Calculated properties

compound; symmetry; system; functional; result
monoclinic Sr2Ca(BO3)2(11-2) surface; C2/m; -; DFT-r2SCAN; ionization energy 5.00 eV
Nb2InC MAX phase; -; -; phonons alone in r2SCAN, at 300 K; "electron λ_mfp (300 K, r2SCAN, any SOC correction applied) 6.5 nm; r2SCAN electron-phonon resistivity at room temperature, SOC-corrected where applicable 24.01 μΩ·cm"
tetragonal Mo2B; -; -; DFT-r2SCAN; "rms Fermi velocity 4.87 10⁵ m/s; unscreened plasma frequency along a 5.54 eV; plasma energy along the b direction 5.54 eV; unscreened plasma frequency along c 6.21 eV"
trigonal Ca4Ta2O9; P-3c1; -; DFT-HSE06; "calculated minimum vertical gap between the valence and conduction bands 6.31 eV; bandgap calculated with spin–orbit coupling (SOC) 6.27 eV; mass per unit volume 5.47 g/cm³; energy relative to the most stable decomposition products -33 meV atom⁻¹"
monoclinic Sr3Ge2O7; P2_1/c; -; r2SCAN+rVV10; calculated band gap Eg 4.08 eV
schafarzikite-type ZnSb2O4; -; -; DFT-HSE06; ΔHf -1.35 eV atom⁻¹
monoclinic CdAl4P4Se; Cm; -; r2SCANh; static dielectric constant κ 9.5
orthorhombic HfGe; Pnma; -; G0W0@r2SCAN; "hot-electron lifetime at 2 eV (G0W0) 12.4 fs; hot-electron inelastic mean free path at 2 eV calculated with G0W0 6.3 nm; hot-electron inelastic mean free path at 5 eV calculated with G0W0 0.8 nm; G0W0 quasiparticle lifetime of holes 2 eV below the Fermi level 12.0 fs; inelastic mean free path (IMFP) of 2 eV holes from G₀W₀ 4.3 nm"
triclinic Na6Hf2O7; P-1; -; DFT-r2SCAN; K0 85 GPa
tetragonal BaAl4; I4/mmm; -; DFT-r2SCAN; "rms Fermi velocity 7.46 10⁵ m/s; unscreened plasma frequency along a 4.43 eV; plasma energy along the b direction 4.43 eV; unscreened plasma frequency along c 2.25 eV"
triclinic HgIn6Te4(-111) surface; P-1; -; r2SCAN+rVV10; surface energy per unit area 0.36 J/m²
CsCl-type LiHg; Pm-3m; (110) surface; DFT-r2SCAN; work function Φ 3.56 eV
cubic Sc12Ni6In(100) surface; Im-3; -; DFT-r2SCAN; surface energy per unit area 1.40 J/m²
monoclinic KAgZrTe3; P2_1/m; -; DFT-r2SCAN; net magnetic moment μ 0.00 Bohr magnetons per atom
Pt7Sb; Fm-3m; -; isotropic Eliashberg theory in r2SCAN; Tc (isotropic Migdal–Eliashberg) 1.7 K
hexagonal AuScS2; P6_3/mmc; -; r2SCAN+rVV10; mean atomic volume 22.4 A^3/atom